Compound, Functional, Remark, "Adatom adsorption energy E_ads (gas-phase atom as zero, negative if bound) [eV]"
isolated Ru adatom on Ru(0001) with 0.25 ML of Pb substituted into the surface layer, PBEsol, "the same calculation in r2SCAN+rVV10 missed its lab check on metal adatoms; the adatom is metastable, as it's lower once it enters or rearranges the surface; the added element's arrangement is assumed", -5.960
isolated Ru adatom on Cu(100), r²SCAN+rVV10, this method missed its lab check on metal adatoms, -3.853
a single W adatom on one layer of pseudomorphic Nb on W(110), r²SCAN+rVV10, this method missed its lab check on metal adatoms; functionals disagree on its spin; the added element's arrangement is assumed, -5.464
Ru monomer on Mo(110) with a quarter of the first-layer atoms replaced by Ir, RPBE, the same calculation in r2SCAN+rVV10 missed its lab check on metal adatoms; the added element's arrangement is assumed, -5.699
individual molybdenum adatom on a two-monolayer pseudomorphic rhodium film on Ir(111), PBEsol, the same calculation in r2SCAN+rVV10 missed its lab check on metal adatoms; the added element's arrangement is assumed, -6.114
single Bi adatom on one-layer MoS2, r²SCAN+rVV10, this method missed its lab check on metal adatoms, -0.324
isolated Cl adatom on Co(0001), RPBE, not checked against measurements, -3.276
"a single Al adatom on θ-TaN(0001), with a full layer of NH in the places of the next N", RPBE, the same calculation in r2SCAN+rVV10 missed its lab check on metal adatoms; an idealized termination, -2.963
Cu monomer on Ta(110) with a quarter of the first-layer atoms replaced by Sb, r²SCAN+rVV10, this method missed its lab check on metal adatoms; probably depends on the cell's size; the added element's arrangement is assumed, -3.699
"Mo/Cl/Si(100)-(2×1) (single Mo adatom, one Cl per dimer atom)", r²SCAN+rVV10, "this method missed its lab check on metal adatoms; the adatom is metastable, as it's lower once it enters or rearranges the surface; it lies within the top layers, so is no ordinary adatom", -3.021
"Cu/TiN(100) (single adatom, bare surface)", rev-vdW-DF2, the same calculation in r2SCAN+rVV10 missed its lab check on metal adatoms; the program warned about an electronic state, -1.740
single Mo adatom on a 1-ML pseudomorphic Ir overlayer on Rh(111), r²SCAN+rVV10, this method missed its lab check on metal adatoms; the program warned about an electronic state; the slab's magnetism may be an artefact; the added element's arrangement is assumed, -4.952